## otherwise bare Si(001)-2×1 surface with a full top layer of Bi atoms, reaction 2 Bi (top layer) → Bi2(g) + a dimer vacancy (desorption of a group V dimer) at the two atoms of one dimer (bare Bi and bare Bi), 2.36 nm² slab cell
r2SCAN+rVV10 results
remark: not checked against measurements; for the first to leave a perfect terrace
E<sub>rxn</sub> to fully separated products: 3.80 eV

## (110)-oriented W with a (2×1) superstructure of O in threefold hollows (one O per two surface W atoms), reaction H2 → H* + H*, lateral cell area: 1.13 nm²
rev-vdW-DF2//r2SCAN+rVV10 results
remark: not checked against measurements
E(adsorbed products) − E(separated reactants): -0.88 eV

## reaction Ru(Cp)* → Ru* + (Cp)* on Ru/Si-terminated CsCl-type RuSi(110)
optB88-vdW//rev-vdW-DF2 results
remark: this method puts whole depositions too far uphill
reaction energy at infinite separation of the adsorbed species: 1.63 eV

## reaction Ru(CH3NC(CH2)NCH3)(Me-amd)* → Ru(Me-amd)* + CH3NC(CH2)NCH3* on Ru(10-11), Me-amd: N,N'-dimethylacetamidinate
r2SCAN+rVV10//rev-vdW-DF2 results
remark: this method puts whole depositions too far uphill
reaction energy at infinite separation of the adsorbed species: 0.30 eV

## the reaction CH3CH2CHC* → CH3CHCHC* + H* on Al/Rh-terminated RhAl(110)
RPBE//rev-vdW-DF2 results
remark: not checked against measurements
reaction energy at infinite separation of the adsorbed species: 0.48 eV

## reaction iPr-dad* → 2 CH3CH(CH3)NCH* on Ni(111), iPr-dad: 1,4-diisopropyl-1,4-diazabutadiene
RPBE//rev-vdW-DF2 results
remark: not checked against measurements
reaction energy at infinite separation of the adsorbed species: -0.33 eV

## reaction Sc(acac)2* → Sc(acac)* + acac* on Al/Sc-terminated Al3Sc(111), acac: acetylacetonate
rev-vdW-DF2 results
remark: this method puts whole depositions too far uphill
reaction energy at infinite separation of the adsorbed species: 0.62 eV

## RhF<sub>6</sub>(a) + BH<sub>2</sub>(a) → RhF<sub>5</sub>(a) + BH<sub>2</sub>F(a) on a Rh(111) surface
r2SCAN+rVV10//rev-vdW-DF2 results
remark: this method puts whole depositions too far uphill; the energy of spin polarization is rev-vdW-DF2's; the slab's lower magnetic state isn't used
reaction energy at infinite separation of the adsorbed species: -0.57 eV

## amorphous MoO3 with 4.1 OH per nm² (a model of molybdenum's native oxide), reaction Hf(NMe2)4 → Hf(NMe2)3* + NMe2* (Hf(NMe2)4 = tetrakis(dimethylamido)hafnium) at a full inhibitor layer of aniline (bound by aniline + OH* → C6H6N* + H2O; 2.7 per nm²), 1.46 nm² cell
r2SCAN+rVV10 results
remark: not checked against measurements; one patch of a glass that a learned potential made
E(adsorbed products) − E(separated reactants): -1.70 eV

## a-TiO<sub>2</sub> (4.1 OH/nm²), reaction [C6H5N]H* + Ru(EtCp)2 → [C6H5N]Ru(EtCp)* + EtCpH (Ru(EtCp)2 = bis(ethylcyclopentadienyl)ruthenium) at a full inhibitor layer of aniline (bound by aniline + OH* → C6H6N* + H2O; 2.7 per nm²), less one molecule per cell,, lateral cell area: 1.46 nm²
rev-vdW-DF2//r2SCAN+rVV10 results
remark: not checked against measurements; one patch of a glass that a learned potential made; the separated products may be too high
reaction energy from the separated reactants to the separated products: 0.94 eV

## the reaction Al(N(CH3)2)F* → AlF* + N(CH3)2* on Al-terminated γ-TiAl(110)
r2SCAN+rVV10//rev-vdW-DF2 results
remark: this method puts whole depositions too far uphill; the slab's lower magnetic state isn't used
reaction energy at infinite separation of the adsorbed species: 0.48 eV

## H-covered Si(001)-2×1, with its top layer of Ge, reaction H* + H* → H2(g) (recombinative desorption; both atoms leave one Ge atom) with both atoms from the first of two neighbouring top atoms that aren't dimerised (GeH-H and GeH-H), 2.36 nm² slab cell
ωB97M-V//r2SCAN+rVV10 results
remark: not checked against measurements
E<sub>rxn</sub> to fully separated products: 1.11 eV
reaction energy with products still adsorbed: 1.29 eV

## *COOH → *CO<sub>2</sub> + *H over Ir(111)
r2SCAN+rVV10//rev-vdW-DF2 results
remark: not checked against measurements
reaction energy at infinite separation of the adsorbed species: 0.40 eV

## a-SiO<sub>2</sub> (4.1 OH/nm²), reaction [C4H12NSi]* + Mo(cht)(CO)3 → [C4H12NSi]Mo(cht)(CO)2* + CO (Mo(cht)(CO)3 = tricarbonyl(cycloheptatriene)molybdenum) at a full inhibitor layer of bis(dimethylamino)dimethylsilane (bound by SiMe2(NMe2)2 + H* → SiC4H12N* + C2H7N; 2.1 per nm²), lateral cell area: 1.45 nm²
rev-vdW-DF2//r2SCAN+rVV10 results
remark: not checked against measurements; one patch of a glass that a learned potential made; the reference layer relaxed to a lower form; the slab has a lower form
E(adsorbed products) − E(separated reactants): 0.70 eV
reaction energy from the separated reactants to the separated products: 0.81 eV

## non-crystalline Si<sub>3</sub>N<sub>4</sub> with 4.3 surface NH<sub>2</sub> and 4.3 surface NH per square nanometer, reaction Mo(NMe2)4 → MoC8H24N4* (in which the surface's N-Si bond parts; Mo(NMe2)4 = tetrakis(dimethylamido)molybdenum), lateral cell area: 1.16 nm²
rev-vdW-DF2//r2SCAN+rVV10 results
remark: not checked against measurements; a structure isn't fully relaxed; its edge-sharing tetrahedra may be unusually reactive; one patch of a glass that a learned potential made; other bonds change too; the slab has a lower form
E(adsorbed products) − E(separated reactants): -1.09 eV

## surface step TiI4* + Al* ⟶ TiI3* + AlI* on Al3Ti(110) terminated by Al
optB88-vdW//rev-vdW-DF2 results
remark: this method puts whole depositions too far uphill
reaction energy at infinite separation of the adsorbed species: -0.23 eV